Computed values

DFT-r2SCAN gives the (100) face of Bi2OSr4 [I4mm] (slab thickness = 12.4 Å) a surface formation energy of 0.77 J/m2.

DFT-r2SCAN predicts that the (110) face of AgInPdZn [F-43m] (slab thickness = 9.0 Å) has a surface formation energy of 0.83 J/m2.